Calculated properties

Calculations on a substitutional tantalum impurity at the molybdenum site in 3R-MoSe₂ with the study of a defect (r2SCAN+rVV10, against HSE06's band edges) yield a defect's formation energy in mid-gap, under the growth that favours it of -0.35 eV and a defect's formation energy in mid-gap on its cheapest site, under the growth that favours it of -0.35 eV.
With r²SCAN, we obtain for La₄Te₃S(01-18) surface (R-3m, #166) (remark: on (01−18), next to La) a barrier to splitting gaseous NH3 in r2SCAN of 0.45 eV.